Task: estimate the rev-vdW-DF2 result for an ultrathin sheet of SnSTe (P3m1, no. 156) (1 ML) (remark: doubtful).
Answer: work function 5.02 eV

Q: What does PBE give for the (010) surface of SbPO4 (P2_1/m, no. 11) (slab thickness = 18.2 Å)?
A: The electron affinity is 3.12 eV.

Q: What does r2SCAN give for NaTh (Cmmm, no. 65)?
A: The density is 6.310 g/cm³, the mean distance to the nearest neighbour is 3.370 Å, the mean distance from Th to its 12 nearest neighbours is 3.698 Å and the mean distance from Na to its 12 nearest neighbours is 3.698 Å.

Q: What does PBE give for GaAlSbAs (Cm, no. 8)?
A: The volume is 26.7 Å³ per atom.

Task: estimate the r2SCAN result for an ultrathin sheet of SnGeTeSe (remark: doubtful: it includes the strain energy of another functional's geometry).
Answer: formation energy -0.12 eV per atom

When MoC (phase not stated) is measured, the work function is 3.8 eV.
Task: estimate the PW91 result for the (10-10) surface of MoC (P63/mmc) (5.0 Å film).
Answer: work function 4.56 eV

Task: estimate the PBE+D3(BJ) result for an ultrathin sheet of InGaS2 (R3m, no. 160) (2 monolayers) (remark: doubtful).
Answer: ionization potential 6.34 eV

Q: What does PBE give for an ultrathin sheet of PbZnSe2 (R3m, no. 160) (4 monolayers)?
A: The theoretical band gap is 0.61 eV.

Q: What does LDA give for an ultrathin sheet of Pt2SSe2Te (P3m1, no. 156) (1 ML) (remark: doubtful)?
A: The electron affinity is 5.24 eV.

Task: estimate the PBEsol result for the (110) surface of GdYN2 (P4/mmm) (9.8 Å film).
Answer: density of states within about 0.2 eV of the Fermi level 0.016 states/eV per atom and largest spin moment on one atom 6.784 μB

Task: estimate the LDA result for the (10-10) surface of MgAl (R-3m) (6.2 Å film).
Answer: work function 3.69 eV

Task: estimate the PBE result for HfWO4 (P-1).
Answer: density of states within about 0.4 eV of the Fermi level 0.473 states/eV per atom, shear modulus (Hill average) 101.2 GPa, Young's modulus (Hill average) 264.3 GPa, Poisson's ratio (Hill average) 0.306, longitudinal speed of sound in a polycrystal 5.867 km/s and transverse speed of sound in a polycrystal 3.100 km/s

Task: estimate the r2SCAN result for substitutional antimony on the mercury site in stannite-type Cu2HgSiTe4 (1/4 substitution).
Answer: lattice constant a 6.257 Å, lattice constant c 11.64 Å, mean distance from the doped site to its 4 nearest neighbours 2.996 Å and change in volume per atom 1.686 %

Q: What does r2SCAN give for the (100) surface of NiSi2P3 (Imm2, no. 44) (slab thickness = 10.5 Å)?
A: The work function is 5.43 eV.

Task: estimate the r2SCAN result for substitutional gallium on the germanium site (next to 6 Ge, 2 Ti and 4 W) in WTiGe2 (Pmm2, no. 25) (Ga doping level: 12.5%).
Answer: lattice constant a 3.109 Å, lattice constant b 4.116 Å, lattice constant c 4.890 Å, mean distance from the doped site to its 12 nearest neighbours 2.817 Å and change in volume per atom -0.115 %

Q: What does LAK give for a neutral aluminum-site vacancy (site 2 of 3) in Al5InN6 (P2/m, no. 10) (24 atoms per supercell) (remark: doubtful: the moment doesn't fit the electron count, so bands are partly filled on this k-mesh)?
A: The net spin moment of the cell is 2.656 μB and the largest spin moment on one atom is 0.412 μB.

Task: estimate the LDA result for the (001) surface of PtPdSe2S2 (P21/c) (11.3 Å film).
Answer: work function 4.86 eV

Task: estimate the PBEsol result for substitutional sulfur on the chlorine site in BaPCl (Cc, no. 9) (ε_biaxial = -3%, strain plane (001) in the ordered-cell basis, S doping level 25%) (remark: doubtful).
Answer: lattice constant c 9.289 Å

Q: What does rev-vdW-DF2 give for LiHg3 (P63/mmc)?
A: The density of states within about 0.2 eV of the Fermi level is 0.281 states/eV per atom.

Q: What does PBE give for the (0001) surface of α-Zr (P6_3/mmc, no. 194) (slab thickness = 12.9 Å)?
A: The density of states within about 0.2 eV of the Fermi level is 1.282 states/eV per atom.

Task: estimate the rev-vdW-DF2 result for Ta substituting for Hf (site 1 of 2) in HfZrN2 (P-3m1) (16.7% Ta).
Answer: density of states within about 0.4 eV of the Fermi level 0.326 states/eV per atom

Q: What does PBE+rVV10L give for SrPd2As2 (I4/mmm)?
A: The density of states within about 0.2 eV of the Fermi level is 0.406 states/eV per atom.

Task: estimate the GLLB-SC result for Zn3STe2 (I-4m2, no. 119).
Answer: mean electron effective mass 0.12 electron masses

Task: estimate the LDA result for an ultrathin sheet of 2H-WTe2 (3 monolayers).
Answer: ionization potential 4.73 eV